N2O adsorbed on Rh(111) precovered with 1.3 hfac per nm² (1.57 nm² cell, hfac: hexafluoroacetylacetonate) was studied in rev-vdW-DF2, where its shortest bond from adsorbate N to surface Rh equals 1.98 Å, its shortest bond from adsorbate O to surface Rh equals 2.06 Å, its N-N bond length within the adsorbate equals 1.20 Å and its N-O bond length within the adsorbate equals 1.33 Å.